First-principles data

crystal & space group & case & method & energy of hydrolysis to H2S [eV per H₂O] \\
\hline
cubic zinc hafnium sulfide (ZnHf$_{2}$S$_{4}$) & #227 & anion: S & DFT (r2SCAN) & -1.64 \\